{"formula": "CdAg3", "sg": "I4/mmm", "xc": "SCAN", "computed E_gap [eV]": 0.0}
{"formula": "AlInN2", "sg": "P3m1, trigonal", "case": "+0.5% biaxial strain in the (0001) plane", "xc": "MACE-MPA-0 (machine-learned potential)", "strain energy Es [meV/atom]": 0.588, "mean biaxial stress (tension positive) [GPa]": 1.412}